Calculated properties

With r²SCAN, we obtain for Tc on Si's site in diamond cubic Si in Fd-3m (in its lowest form at each charge) an isotropic principal value of the elastic dipole (positive if it expands the crystal) (charge +1, Fermi level at the valence band top) of 1.8 eV.